Simulation summary

Crystal; Symmetry; Case; Theory; Remark; Result
the reaction CH3N(CH2)NH2* → CH2N(CH2)NH2* + H* on Cu(111); -; -; harmonic transition-state theory on optB88-vdW//rev-vdW-DF2; the same calculation in rev-vdW-DF2 missed its lab check on barriers; "log10 of the forward rate constant in s⁻¹ (200 °C) 5.4; log10 of the forward rate constant in s⁻¹ (300 °C) 7.0; log10 of the forward rate constant in s⁻¹ (400 °C) 8.2; log10 of the backward rate constant in s⁻¹ (300 °C, per site at unit coverages) 10.5"
gaseous FeH(CO)3; -; name: tricarbonylhydridoiron; ωB97M-V//ωB97X-D3(BJ); "not checked against measurements; a ground state's spin is unsure"; anion vertical detachment energy 2.68 eV
Mo; Im-3m; Ar trapped at a vacancy, Ar next to 14 Mo; r²SCAN; rough, from a coarse k-mesh; relaxation volume 3.5 Å³
am-InGaZnO4; -; "In atom (bonded to 6 O; 3.65 Å from the defect) at an O vacancy holding two H (charge 0; as two H on metals; the missing O was bonded to 3 In and 1 Zn; nearest metals In at 2.1 Å, In at 2.3 Å, Zn at 2.3 Å, In at 2.4 Å and Zn at 2.9 Å)"; r²SCAN; "such values missed their lab check, which had only other elements; a learned potential made the glass; includes a lasting rearrangement of the glass"; "quadrupole coupling C_Q of ¹¹⁵In -327 MHz; field-gradient asymmetry η 0.69"